compound  symmetry  system  theory  remark  nearest-neighbour Ar–O distance, charge state +3 [angstrom]  nearest-neighbour Ar–O distance, charge state +1 [angstrom]  nearest-neighbour Ar–O distance, charge state 0 [angstrom]
bixbyite indium sesquioxide  Ia-3, #206  Ar_i  HSE  this charge state isn't settled  2.44  2.48  2.51